ordered Hf0.5Zr0.5O2 in Pc, F_O–W_Hf complex, polar orthorhombic phase, Hf and Zr in alternate (001) planes, charge +1, spin 1, on the O site with 2 Hf and 1 Zr at a mean 2.11 Å, about C1 symmetry, nucleus: O with 1 W at 2.07 Å, 2 Zr at 2.15 to 2.28 Å and 1 Hf at 2.23 Å, 2.07 Å from the atom with the most spin by HSE06 → principal component of A(¹⁷O) with the smallest absolute value 0.65 MHz, intermediate-magnitude principal value of the ¹⁷O hyperfine tensor -2.60 MHz, largest-magnitude principal value of the ¹⁷O hyperfine tensor 5.53 MHz, core-polarization contribution to the ¹⁷O isotropic hyperfine coupling constant 1.72 MHz
gaseous silicon difluoride (SiF2), F atom (bonded to Si; one of 2 alike), isolated molecule by all-electron r2SCAN ΔSCF on r2SCAN+rVV10 geometries → ΔBE(F 1s) vs. F bonded to H in HF(g) -1.09 eV
a-Si3N4 with 4.3 NH2/nm² and 4.3 NH/nm², etch step (*N)SiF3 + HF(g) → *NH + SiF4(g) (HF breaking the last Si-N back bond, with a neighbouring group of the surface as the proton's relay; once the site has reacted with 2 HF; the site also has a dative bond to *NH2), reacting Si initially bonded to three F (1.61, 1.61, 1.63 Å) and two N (1.73, 2.15 Å), breaking the 1.73 Å bond, cell area 1.16 nm² by RPBE//r2SCAN+rVV10 (remark: not checked against measurements; its edge-sharing tetrahedra may be unusually reactive; one patch of a glass that a learned potential made; one site of one small amorphous model; the surface is metastable, as it has a lower form) → E(separated products) − E(separated reactants) -1.09 eV, reaction energy before product desorption (relative to isolated reactants) -1.00 eV, energy required to desorb the volatile reaction product -0.08 eV
beta-Ga2O3 in C2/m, Zn_Ga–Zr_Ga complex, charge +1, spin 1/2, on the Ga site with 4 O at a mean 1.84 Å and the Ga site with 6 O at a mean 2.00 Å, about C1 symmetry, nucleus: Ga with 6 O at 1.92 to 2.06 Å, 2.02 Å from the atom with the most spin by r2SCAN on HSE06 geometries (remark: the sign means little, as η is near 1) → ⁶⁹Ga quadrupolar coupling constant CQ -9.03 MHz
a-In–Ga–Zn–O with cation ratio In:Ga:Zn = 1:3:2, Ga atom (bonded to 4 O; 3.27 Å from the defect) at an O vacancy (charge +2; the missing O was bonded to 1 In, 2 Ga and 1 Zn; nearest metals In at 2.0 Å, Ga at 2.3 Å, Zn at 2.4 Å, Ga at 2.4 Å and In at 2.7 Å) by HSE06 on r2SCAN geometries (remark: such values missed their lab check; a learned potential made the glass; includes a lasting rearrangement of the glass) → ⁷¹Ga QCC (C_Q) -10.5 MHz
MgZn7Se8 in F-43m, Cl on Se's site, an ordered alloy, on the 16e site with 3 Zn + 1 Mg neighbours at a mean 2.47 Å by HSE06 (remark: this method missed its lab check) → highest stable charge state 1 e, minimum stable charge q_min 0.00 e
low-density amorphous structure of InGaZnO4 at 4.75 grams per cubic centimetre, O atom (neighbours Ga at 1.84 Å (which has 4 O), In at 2.12 Å (3 O), Zn at 2.13 Å (4 O), In at 2.21 Å (6 O); 3.18 Å from the defect) at an O vacancy holding one H (charge -1; as H on metal; the missing O was bonded to 3 In; nearest metals In at 1.7 Å, In at 1.7 Å, In at 2.2 Å, Zn at 3.1 Å and Zn at 3.3 Å) by HSE06 ΔSCF on r2SCAN geometries (remark: not checked against measurements; a learned potential made the glass; it may ionize in a larger cell; metals trap two of the electrons, and in HSE06 such forms are almost never as stable as charge +1; without the cell's charged background, about 0.2 eV higher per unit of positive charge) → O 1s chemical shift in binding energy, referenced to the average of all O sites in the defect-free film -0.55 eV
the gas-phase protolysis MoBr4 + HCl → MoBr3Cl + HBr by transition-state theory with Eckart tunneling on r2SCAN-D4//ωB97X-D3(BJ) (remark: the same calculation in ωB97M-V missed its lab check on rates; part of the path wasn't followed, so the barrier may be higher) → log₁₀ of the second-order rate constant (cm³ molecule⁻¹ s⁻¹) in the infinite-pressure limit at 100 °C -21.2, log₁₀ of the second-order rate constant (cm³ molecule⁻¹ s⁻¹) in the infinite-pressure limit at 200 °C -19.2, log₁₀ of the second-order rate constant (cm³ molecule⁻¹ s⁻¹) in the infinite-pressure limit at 300 °C -17.9, log₁₀ of the second-order rate constant (cm³ molecule⁻¹ s⁻¹) in the infinite-pressure limit at 400 °C -17.0
diamond cubic Si in Fd-3m, O_Si, total spin moment of 0 μB in the 0 charge state and 1 μB in the -1 charge state by DD-r2SCAN (remark: it has rearranged away from the named sites; such barriers missed their lab check, and real ones can be far lower) → classical activation energy for electron capture at charge 0, from the CC diagram 0.06 eV, Eb (Marcus), electron capture, q = 0 0.08 eV, Marcus barrier for valence-band hole capture by the -1 charge state 0.83 eV
wurtzite AlN, Si_Al–Ti_Al complex, charge -1, spin 3/2, about C1 symmetry, nucleus: Al with 4 N at 1.84 to 1.95 Å, 2.9 Å from the atom with the most spin by DD-PBE0 on HSE06 geometries (remark: the isotropic part lacks core polarization) → isotropic component of the aluminum-27 hyperfine interaction 1.23 MHz, ²⁷Al anisotropic hyperfine constant b (A∥ = a + 2b) 2.49 MHz
alpha-GaN, Al_Ga–Li_Ga complex, charge -1, spin 1/2, about C1 symmetry, nucleus: N with 4 Ga at 1.95 to 1.96 Å, 2.99 Å from the atom with the most spin, the lower in isotropic coupling's size of 2 such by HSE06 → ¹⁴N Fermi contact hyperfine constant 4.01 MHz, ¹⁴N anisotropic hyperfine constant b (A∥ = a + 2b) 2.45 MHz, ¹⁴N NQCC 0.20 MHz, EFG asymmetry (Vxx − Vyy)/Vzz 0.27, net unpaired spin inside the atomic Voronoi polyhedron 0.042 electrons, s-projected spin magnetization within the atom's PAW sphere 0.002 electrons
sublimation 1/2 Hf2(C6H15NSi)2(NMe2)4(s) → HfC10H27N3Si(g) (C6H15NSi has SMILES CC(C)(C)[Si](C)(C)[N-2]), molecular crystal, space group P21/c, Z = 2 in the primitive cell by rev-vdW-DF2 (remark: this method missed its lab check on differences between like compounds; probably too high, as the crystal has no thermal expansion or disorder) → molar sublimation entropy Δ_subS_m(298 K, 1 bar) 253 J/(mol K)